ZrCuAg2 [Pmm2] / r2SCAN / elastic constant C44 65.4 GPa / elastic constant C55 51.9 GPa / elastic constant C66 56.3 GPa
C6H4BCl3N2Se [C2/m] / r2SCAN+rVV10 / elastic constant C46 0.3 GPa
LaMnPt2 [R-3m] / r2SCAN / elastic constant C11 177 GPa / elastic constant C12 72.4 GPa / elastic constant C13 79.0 GPa / elastic constant C33 131 GPa / elastic constant C44 33.7 GPa / elastic constant C14 0.8 GPa
Mg3Au4In7 [C2/m] / r2SCAN / elastic constant C46 -4.0 GPa
Ti3NSe [Cmcm] / r2SCAN / elastic constant C11 259 GPa / elastic constant C12 111 GPa / elastic constant C13 124 GPa / elastic constant C22 198 GPa / elastic constant C23 116 GPa / elastic constant C33 352 GPa
sodium trithiophosphate [Cmc21] / r2SCAN / elastic constant C11 57.1 GPa / elastic constant C12 14.5 GPa / elastic constant C13 19.3 GPa / elastic constant C22 55.3 GPa / elastic constant C23 16.6 GPa / elastic constant C33 56.2 GPa
C24H16Cl4Cu2FeN8 [P-1] / r2SCAN+rVV10 / elastic constant C24 -5.3 GPa / elastic constant C25 -0.1 GPa / elastic constant C26 2.7 GPa / elastic constant C34 -1.8 GPa / elastic constant C35 5.1 GPa / elastic constant C36 1.4 GPa
SmCo2Al8 [Pbam] / r2SCAN / elastic constant C11 209 GPa / elastic constant C12 61.0 GPa / elastic constant C13 68.3 GPa / elastic constant C22 191 GPa / elastic constant C23 75.1 GPa / elastic constant C33 212 GPa